Simulation summary

Formula, Symmetry, Case, Functional, Result
(111)-oriented NiCa8 surface, Fm-3m, NSP calculation, DFT (r2SCAN), vacuum work function 2.94 eV
Tl5HgTe2, I4/mcm, -, DFT (r2SCAN), mass density 9.38 g/cm3; decomposition energy (negative if stable) 40 meV atom⁻¹; cohesive energy of the solid 2.17 eV atom⁻¹; DOS at the Fermi level 0.47 per eV per atom